First-principles data

Q: What does r²SCAN give for MnPd3PtZn3 [Pmmm]?
A: The average distance between Pt and its 12 nearest neighbours is 2.742 Å.

Q: What does PBEsol give for Co10NiPtAl4 [Imm2]?
A: The average distance between Pt and its 12 nearest neighbours is 2.561 Å.

Q: What does r²SCAN give for Co2PdPtNi5 [Cm]?
A: The average distance between Pt and its 12 nearest neighbours is 2.576 Å and the average distance between Pd and its 12 nearest neighbours is 2.578 Å.

Q: What does r²SCAN give for WNi2Pt4Cu5 [Cm]?
A: The average distance between Pt and its 12 nearest neighbours is 2.655 Å and the average distance between Ni and its 12 nearest neighbours is 2.628 Å.

Task: estimate the r²SCAN result for PdRh4Pt3Ag4 [Cm].
Answer: average distance between Pt and its 12 nearest neighbours 2.771 Å and average distance between Pd and its 12 nearest neighbours 2.771 Å

Q: What does r²SCAN give for Ni3Pt3Al2 [Fmmm]?
A: The average distance between Pt and its 12 nearest neighbours is 2.642 Å.

Q: What does PBEsol give for CoPd4Pt4 [Cm]?
A: The average distance between Pt and its 12 nearest neighbours is 2.732 Å and the average distance between Pd and its 12 nearest neighbours is 2.733 Å.